DFT results

Q: What does r²SCAN give for Se substituting for Te in K2HgTe2 (Ibam) (1 in 12)?
A: The ΔE_sub is -0.16 eV.

Task: estimate the GGA-PBEsol result for Mg substituting for In in Ca5In (P4/mmm) (1 in 4).
Answer: ΔE_sub 0.81 eV

Task: estimate the HSE result for a gold atom occupying a platinum lattice site (6-fold site) in Pt5 Pu1 (F4̄3m) (1 in 20) (remark: not the ground state; doubtful: it includes the strain energy of another functional's geometry).
Answer: ΔE_sub -1.75 eV

Task: estimate the OFR2 result for a zinc atom occupying a silicon lattice site (4-fold site) in Ir1 Ni1 Si4 (R3̄m) (1 in 16) (remark: doubtful: it includes the strain energy of another functional's geometry).
Answer: ΔE_sub 0.38 eV